Computed values

At the r²SCAN0 level, trigonal Ca3Al3Sn2TaO14 in #150 shows a calculated Eg of 5.93 eV.

At the GGA-PBEsol level, trigonal LiCaLuF6 in #143 shows a calculated Eg of 7.61 eV.